First-principles data

B2 RbI(110) surface, 18.5 Å thick film
functional: PBE+D4
ionization potential: 4.94 eV
observed: RbI (Fm-3m): ionisation energy = 7.12 eV (photoelectric threshold)

AlIn₃BP₅ in Cm, #8
functional: SevenNet-0 (machine-learned potential)
transverse speed of sound in a polycrystal: 2.506 km/s
elastic Debye temperature: 301.0 K

BiSbN₂F₂ in C2/c, #15, two-dimensional structure, 1L
functional: PBE+D3(BJ)
cleavage energy: 0.48 J/m2

Li₂GaPTe, (110) slab, thickness: approx. 10 Å, indexing: ordered cell
functional: PBEsol
remark: doubtful
density of states within about 0.2 eV of the Fermi level: 0.270 states/eV per atom

Al₂PAs in P3m1, #156, point defect As_P⁰, (0001) biaxial strain ε = +1.2%, 36-atom cell, relative to the pure elements
functional: MACE-MPA-0 (machine-learned potential)
formation energy: 0.22 eV

rock-salt AlAs in Fm-3m
functional: PET-OMAD-S (machine-learned potential)
shear modulus (Hill average): 30.41 GPa
Young's modulus (Hill average): 81.93 GPa
elastic constant C11: 186.9 GPa
elastic constant C12: 40.61 GPa
elastic constant C44: 15.29 GPa
observed: AlAs (F-43m): shear modulus = 44 GPa, Young's modulus = 116 GPa

SnCuO₂ in P4mm, #99
functional: LDA
remark: doubtful
density of states within about 0.4 eV of the Fermi level: 0.444 states/eV per atom

WMo₃S₆Se₂ in Pmm2, #25, point defect Br_Se, 1 in every 4 substituted
functional: PBE+D3(BJ)
substitution energy: 1.00 eV

VTaC₂ in R3̄m, #166, point defect Ti_Ta, 1 in every 7 substituted
functional: PET-MAD-S 1.6 (machine-learned potential)
substitution energy: -0.80 eV

Ru, (10-10) film, about 12 Å thick, with Fe for the outermost Ru
functional: AM05
work function: 4.73 eV

Cd₂PI(112̄0) surface in P3m1, #156, 8.7 Å thick film
functional: revTPSS
electron affinity: 3.71 eV

In₃GaSe₃S in P3m1, #156, point defect Ge_In (site 2 of 3), 1 in every 12 substituted
functional: PBE+D3(BJ)
remark: doubtful: the moment doesn't fit the electron count, so bands are partly filled on this k-mesh
net spin moment of the cell: 0.590 μB
largest spin moment on one atom: 0.061 μB